{"compound": "RbNaCeBr6", "space_group": "P-31c", "method": "r²SCAN+rVV10 shifted to the HSE06 gap", "static refractive index n(0)": 1.80, "electronic contribution to the dielectric constant": 3.26, "589 nm refractive index": 1.92, "Δn(λ → ∞)": 0.002, "optical birefringence at 589 nm": 0.002, "direct absorption onset at α = 1 μm⁻¹ [eV]": 2.83}
{"compound": "WCo2Rh", "space_group": "Cmcm, #63", "method": "r²SCAN with spin–orbit coupling", "magnetic anisotropy constant K [MJ/m³]": 2.11, "magneto-crystalline anisotropy energy E_MCA [meV per magnetic atom]": 0.33}
{"compound": "La6FeSn2", "space_group": "Fm-3m, #225", "method": "DFT-r2SCAN", "La-site V_zz [×10²¹ V/m²]": 16.1, "lanthanum electric field gradient (EFG) asymmetry parameter": 0.00, "magnitude of the La quadrupole coupling constant [MHz]": 80.1, "La NQR frequency ν_NQR (highest line) [MHz]": 17.2, "Fe-site V_zz [×10²¹ V/m²]": 0.00, "Sn-site V_zz [×10²¹ V/m²]": 0.00}
{"compound": "Y3P2Se", "space_group": "P-3m1, #164", "method": "DFT-r2SCAN", "first-neighbor distance r(Y–P) [angstrom]": 2.76, "first-neighbor distance r(Y–Se) [angstrom]": 2.97}